DFT results

When the reaction Cu(hfac)(cod)(g) + 1/2 N2H4(g) → Cu(s) + Hhfac(g) + cod(g) + 1/2 NHNH(g) (Hhfac: hexafluoroacetylacetone (enol), cod: 1,5-cyclooctadiene, hfac: hexafluoroacetylacetonate) is calculated with r2SCAN+rVV10//rev-vdW-DF2 (remark: this method missed its lab check, putting depositions too far uphill), the reaction energy without zero-point or thermal corrections is 0.81 eV, the reaction free energy ΔG(T = 200 °C, pi = 1 bar for each gas) is -0.12 eV, the reaction free energy ΔG(T = 300 °C, pi = 1 bar for each gas) is -0.29 eV and the reaction free energy ΔG(T = 400 °C, pi = 1 bar for each gas) is -0.46 eV. We ran RPBE//rev-vdW-DF2 on the reaction Ni(EtCp)2(g) + 28 H2O(g) → Ni(s) + 14 CO2(g) + 37 H2(g) (remark: this method missed its lab check, putting depositions too far uphill) and found that its reaction energy without zero-point or thermal corrections is 11.26 eV, its reaction free energy ΔG(T = 200 °C, pi = 1 bar for each gas) is -6.28 eV, its reaction free energy ΔG(T = 300 °C, pi = 1 bar for each gas) is -8.57 eV and its reaction free energy ΔG(T = 400 °C, pi = 1 bar for each gas) is -10.97 eV. We ran optB88-vdW//rev-vdW-DF2 on the reaction Co(Me-amd)2(g) + 8 N2O(g) → Co(s) + 4 CO2(g) + 4 HCN(g) + 7 H2(g) + 8 N2(g) (Me-amd: N,N'-dimethylacetamidinate) (remark: this method missed its lab check, putting depositions too far uphill) and found that its reaction energy without zero-point or thermal corrections is -12.47 eV, its reaction free energy ΔG(T = 200 °C, pi = 1 bar for each gas) is -23.57 eV, its reaction free energy ΔG(T = 300 °C, pi = 1 bar for each gas) is -25.46 eV and its reaction free energy ΔG(T = 400 °C, pi = 1 bar for each gas) is -27.38 eV. When the reaction HfI4(g) + 1/2 H2(g) + NH3(g) → HfN(s) + 4 HI(g) is calculated with RPBE//rev-vdW-DF2 (remark: this method missed its lab check, putting depositions too far uphill), the reaction energy without zero-point or thermal corrections is 2.84 eV, the reaction free energy ΔG(T = 200 °C, pi = 1 bar for each gas) is 1.62 eV, the reaction free energy ΔG(T = 300 °C, pi = 1 bar for each gas) is 1.45 eV and the reaction free energy ΔG(T = 400 °C, pi = 1 bar for each gas) is 1.28 eV. We ran optB88-vdW//rev-vdW-DF2 on the reaction Ru(C6H6)(chd)(g) + 31/3 O3(g) → Ru(s) + 12 CO2(g) + 7 H2O(g) (chd: 1,3-cyclohexadiene) (remark: this method missed its lab check, putting depositions too far uphill) and found that its reaction energy without zero-point or thermal corrections is -79.30 eV, its reaction free energy ΔG(T = 200 °C, pi = 1 bar for each gas) is -84.01 eV, its reaction free energy ΔG(T = 300 °C, pi = 1 bar for each gas) is -85.10 eV and its reaction free energy ΔG(T = 400 °C, pi = 1 bar for each gas) is -86.16 eV. When the reaction 6 [AlH(CH3)2]2(g) + 1/2 [ScCl3]2(g) → Al3Sc(s) + 6 Al(CH3)3(g) + 3 Al(CH3)2Cl(g) + 6 H2(g) is calculated with rev-vdW-DF2 (remark: this method missed its lab check, putting depositions too far uphill), the reaction energy without zero-point or thermal corrections is 3.68 eV, the reaction free energy ΔG(T = 200 °C, pi = 1 bar for each gas) is -2.46 eV, the reaction free energy ΔG(T = 300 °C, pi = 1 bar for each gas) is -3.64 eV and the reaction free energy ΔG(T = 400 °C, pi = 1 bar for each gas) is -4.81 eV. When the reaction 3 Ni(tmeda)Cl2(g) + 7 AlI3(g) → Ni3Al(s) + 6 AlClI2(g) + 3 tmeda(g) + 9/2 I2(g) (tmeda: tetramethylethylenediamine) is calculated with rev-vdW-DF2 (remark: this method missed its lab check, putting depositions too far uphill), the reaction energy without zero-point or thermal corrections is 2.47 eV, the reaction free energy ΔG(T = 200 °C, pi = 1 bar for each gas) is -0.78 eV, the reaction free energy ΔG(T = 300 °C, pi = 1 bar for each gas) is -1.37 eV and the reaction free energy ΔG(T = 400 °C, pi = 1 bar for each gas) is -1.97 eV.